First-principles data

## SiO₂ on 4H-SiC(0001) and (000-1) (model 4), C dangling bond (backed by three Si) (charge -1; 0.8 Å into the 4H-SiC from the interface at the C face (000-1) of 4H-SiC; nearest its centre are C at 0.0 Å, Si at 1.8 Å and Si at 1.8 Å) in a stack
PBEsol on HSE06 geometries results
remark: atoms' shifts narrowly missed their lab check; one small model of the interface
initial-state C 1s binding-energy shift caused by the defect (mean over 5 atoms 3.1 Å from the defect's centre, the higher in value of 2 sorts there): -0.51 eV
initial-state Si 2p binding-energy shift caused by the defect (one atom 3.5 Å from the defect's centre): -0.48 eV
initial-state O 1s binding-energy shift caused by the defect (one atom 3.5 Å from the defect's centre): -0.47 eV
initial-state Si 2p binding-energy shift caused by the defect (one atom 3.6 Å from the defect's centre): -0.43 eV

## monoclinic (P21/c) ZrO2 with Se on 1.56% of the anion sites, variable-cell relaxation to zero stress, Zr₃₂O₆₃Se supercell
r²SCAN+rVV10 results
remark: not checked against measurements
computed band gap (counting any defect levels): 3.05 eV

## CH₂NH* → CHNH* + H* on the N-terminated ε-TaN(10-11) surface
optB88-vdW//rev-vdW-DF2 results
remark: the same calculation in rev-vdW-DF2 missed its lab check
activation barrier from the adsorbed reactant: 0.55 eV
energy of the transition state relative to the gas-phase reactant: -2.76 eV

## hydroxylated m-HfO₂(-111) slab with 2.3 singly coordinated and 2.3 bridge-bonded OH groups per nm² of surface, surface Hf atom (bonded to 6 O, and to N of the adsorbate; 1.8 Å below the adsorbate-free surface's top heavy atom; one of 2 alike) beside the adsorbed product of the step O-Hf(C5H5)(NMe2)2* + O3 → O-Hf(C5H5)(NMe2)(NMeCH2-OOOH)* (earlier: HfCp(NMe2)3 binds at O-H and loses NMe2 as HNMe2), 0.76 nm⁻² coverage
r²SCAN+rVV10 results
remark: the product may have lower forms
shortest bond length Hf-O: 2.09 Å
longest bond length Hf-O: 2.25 Å
bond length Hf-N (to the adsorbate): 2.38 Å

## thermal atomic layer deposition of rhodium on Rh(111) from (1,3-butadiene)(cyclopentadienyl)rhodium with O₃ as the co-reactant, doses: 10 Pa for 2 s then 100 Pa for 10 s, with 5 s purges
a mean-field microkinetic model on optB88-vdW//rev-vdW-DF2 (worse than guessing on published processes) results
remark: this model missed its lab check; the precursor already loosens a ligand as it lands; the model has no sink for the precursor's carbon, so any that stays limits growth; no sign that the precursor is stable
highest temperature of the ALD window (scanned from 50 to 400 °C): 400 °C

## bare Ru(0001) surface versus a methylated amorphous SiO₂ surface used to model SiOCH, with 2.8 Si-CH₃ and 1.4 OH per nm², initial uptake of dicarbonyl(cyclopentadienyl)(ethyl)ruthenium with no inhibitor, precursor partial pressure 10 Pa
transition-state theory on r²SCAN+rVV10 (no better than guessing on published processes) results
remark: this method missed its lab check on sticking probabilities; first steps on ideal surfaces, not a film's selectivity; one patch of a glass that a learned potential made; the slab may have a lower form; this approach missed its lab check on selectivity; uptake on Ru(0001) may be too high
log10 of the uptake rate on Ru(0001) over that on SiOCH (150 °C): 15.0
log10 of the uptake rate on Ru(0001) over that on SiOCH (250 °C): 12.3
log10 of the uptake rate on Ru(0001) over that on SiOCH (350 °C): 10.4

## α-cristobalite SiO₂(101) surface with 4.9 single silanol groups per nm², surface O atom (bonded to Si, and to Hf of the adsorbate; 0.3 Å below the adsorbate-free surface's top heavy atom) beside the adsorbed product of the step O-HfCl3* + H2O → O-HfCl2(OH)* + HCl (earlier: HfCl4 binds at O-H and loses Cl as HCl), 0.61 nm⁻² coverage
PBEsol ΔSCF on r²SCAN+rVV10 geometries results
remark: its lab check passed, but had no case like this; the product may have lower forms
core-level O 1s binding energy (from the vacuum level of the adsorbate-free surface, calibrated to one measured line): 537.45 eV
core-level O 1s binding-energy shift (relative to the substrate's own line): -0.50 eV

## amorphous ternary oxide containing indium and gallium in a mole ratio of 3 to 1, O atom (bonded to 4 In; 3.68 Å from the defect) at an O vacancy (charge 0; the missing O was bonded to 3 In; nearest metals In at 1.8 Å, In at 2.2 Å, In at 2.3 Å, In at 2.8 Å and Ga at 3.8 Å)
HSE06 on r²SCAN geometries results
remark: such values missed their lab check; a learned potential made the glass
quadrupole coupling C_Q of ¹⁷O: 3.25 MHz

## the Si vacancy on Si-terminated fluorite CoSi2(111), ideal cut, lowest-energy termination
RPBE results
remark: not checked against measurements; this ideal face wouldn't be stable in equilibrium
effective formation energy (against the bulk, stoichiometric crystal at 300 °C): 1.12 eV

## non-crystalline In–Ga–Zn oxide with [In]:[Ga]:[Zn] = 4:2:3, In atom (bonded to 5 O at 2.02 to 2.20 Å), sample 1, generated by quenching, no defect introduced
HSE06 on r²SCAN geometries results
remark: such values missed their lab check, which had only other elements; a learned potential made the glass
quadrupole coupling C_Q of ¹¹⁵In: -160 MHz

## Ru(0001)-(2×2) with 0.25 ML of O in hcp sites, surface O atom (bonded to 3 Ru, and to Al of the adsorbate; 0.1 Å above the adsorbate-free surface's top heavy atom) beside intact adsorbed AlMe3, 0.99 nm⁻² coverage
RPBE ΔSCF on r²SCAN+rVV10 geometries results
remark: its lab check passed, but had no case like this; partly dissociated, with a bond stretched by over 18%; at best metastable, as a reacted form is lower
core-level O 1s binding energy (from the Fermi level, calibrated to one measured line): 530.73 eV

## amorphous In-Ga-Zn oxide (In:Ga:Zn = 1:1:2), O atom (bonded to 1 Ga and 2 Zn; 3.91 Å from the defect) at an O vacancy (charge 0; the missing O was bonded to 1 In, 1 Ga and 2 Zn; nearest metals In at 1.5 Å, Zn at 2.2 Å, Zn at 2.3 Å, Ga at 2.7 Å and Zn at 3.5 Å)
r2SCAN results
remark: such values missed their lab check; a learned potential made the glass
quadrupole coupling C_Q of ¹⁷O: 4.84 MHz
field-gradient asymmetry η: 0.29